| Compound | Symmetry | System | Functional | Remark | Net magnetic moment [μB per atom] |
|---|---|---|---|---|---|
| VAlO3 | P21/m | (100) surface, 4.9 Å film | DFT-PBEsol | not the ground state | 0.40 |
| Mg4La2NdAg4 | Immm | - | DFT (r2SCAN) | - | 0.36 |
| LaCe3Ni4Bi4 | P-43m | - | PBEsol+SOC | - | 0.20 |
| MnAuGa2 | Pmma | - | hybrid DFT (HSE06) | - | 0.85 |
| Co2PdAl3(110) surface | P4/mmm | 7.9 Å film | DFT (r2SCAN) | - | 0.24 |
| YTiGe(100) surface | I4/mmm | 8.0 Å film | DFT-PBEsol | - | 0.17 |
| Ni7RhPd2 | C2 | - | DFT-PBEsol | - | 0.63 |
| Sc5Co4Ga | P4/mmm | - | hybrid DFT (HSE06) | doubtful | 0.15 |
| PdNi5(10-10) surface | P-62m | 7.5 Å film | PBEsol+SOC | - | 0.67 |
| WIr3Co2 | - | (110) slab, about 8 Å thick (on the ordered crystal's own axes), with Ru for the outermost Co | BEEF-vdW | - | 0.25 |
| PdCrO4(100) surface | I4_1md | 9.5 Å film | optB88-vdW | - | 0.18 |
| CrPd5Au6(001) surface | Immm | 6.0 Å film | DFT-PBEsol | not the ground state | 0.28 |